Computed values

Task: estimate the r²SCAN result for CsCl-type ScPt.
Answer: computed band gap 0.00 eV
In the lab, it shows a band gap of 0 eV (CsCl type, a metal, no gap).